First-principles data

HSE06@PBE predicts that ordered Hf0.75Zr0.25Se2 in C2/m has a calculated band gap of 1.21 eV.
DFT-HSE06 gives the point defect In_{Mg} in Mg2SrAs2 in P-3m1 (-3% biaxial strain in the (0001) plane (indexed on the ordered cell), 8.33% In doping) (remark: doubtful: the k-mesh, or the interpolation on it, may be too coarse) a net spin moment of the cell of 1 μB and a largest spin moment on one atom of 0.087 μB.
DFT-PBEsol gives the neutral point defect V_{P} (next to 2 B) in B3AlP4 in P-4m2 (32-atom supercell, referenced to the pure elements) a defect formation energy of 2.81 eV.
DFT-PBE gives HfZrNbN3 in Imm2 an energy of formation of -1.53 eV/atom.
HSEsol gives a (001)-oriented rocksalt YbS surface in Fm-3m (film 11.3 angstroms in thickness) (remark: 4f levels left out) an ionization energy of 5.68 eV.
SevenNet-l3i5+D3(BJ) (machine-learned potential) predicts that the point defect Y_{Ca} in CaHF in F-43m (1-in-8 replacement) has a substitution energy of 0.05 eV.
DFT-PBEsol gives the (110) surface of rock-salt ScS in Fm-3m (14.6 Å film) a density of states within about 0.2 eV of the Fermi level of 0.568 states/eV per atom.
DFT-PBEsol predicts that the point defect C_{N} (next to 2 Hf and 4 Ti) in ordered Hf0.5Ti0.5N in P4/mmm (C doping level: 12.5%) has a density of states within about 0.4 eV of the Fermi level of 0.353 states/eV per atom.
rSCAN gives ordered ScAl0.5Ga0.5O3 in R3 (remark: doubtful) a mean electron mass of 2.61 m_e.
DFT-PBEsol gives the neutral point defect W_{Ru} (site 2 of 2) in ordered W0.5Mo0.5Ru3 in P-6m2 (24-atom supercell, referenced to the pure elements) a defect formation energy of 0.46 eV.
DFT (LDA) gives CrB-type NbB in Cmcm a density of states within about 0.4 eV of the Fermi level of 0.235 states/eV per atom.
revPBE predicts that the neutral point defect V_{Mg} in SnMgNa2 in P6_3/mmc ((0001)-oriented, in-plane biaxial strain of +1.5%, supercell size 32 atoms) has a calculated gap between filled and empty levels of 0.000 eV.
DFT-PBE predicts that a (010)-oriented SnSiGe surface in Cm (8.4 Å layer with hydrogen surface passivation) has a calculated band gap of 1.14 eV.
DFT-PBEsol predicts that a (001)-oriented TiCr2S4 surface in C2/m (film 5.3 angstroms in thickness) has a net moment of 0.46 μB/atom.
PBE0@PBE gives the neutral point defect Br_{Cl} (1-fold site) in ordered CsGeCl1.5Br1.5 in Cm (cell size N_atoms = 30) a calculated widest gap near the Fermi level of 1.874 eV and a calculated gap between filled and empty levels of 1.874 eV.
LDA (VWN) gives a sheet of Ta2LiS4 in P-3m1 (2-layer-thick film) a density of states within about 0.2 eV of the Fermi level of 0.380 states/eV per atom.
rev-vdW-DF2 predicts that CdPSe3 in R-3 has a volume of 25.0 Å³/atom.
DFT-PBEsol predicts that a (110)-oriented NiPdGeSi surface in Pmm2 (film 9.3 angstroms in thickness) has a mean distance to the nearest neighbour of 2.396 Å, a distance between the film's outermost nuclei of 7.200 Å and a shortest distance between two atoms of 2.335 Å.
PBE0@PBE gives a (110) film of InSb (thickness ≈ 11 Å, Bi substituted for the outermost Sb) an ionization energy of 4.76 eV.
HSE06@PBE gives the (001) surface of AgP2 in P21/c (14.5 Å film) a calculated smallest direct gap of 0.878 eV.
DFT-PBE gives BaAu2 in P6/mmm a mean Fermi velocity of 6.891 10⁵ m/s.
PBE0@PBE gives a (100)-oriented t-HfO2 surface (film 7.1 angstroms in thickness) an ionization energy of 7.36 eV.
optB88-vdW predicts that beta-V2O5 in P21/m has a calculated band gap of 1.50 eV. In experiments on V2O5 (orthorhombic, Pmmn), the optical gap is 2.2 eV (single crystal, optical absorption edge).
DFT-PBEsol predicts that FeB-type HfSi has a density of states within about 0.4 eV of the Fermi level of 0.281 states/eV per atom.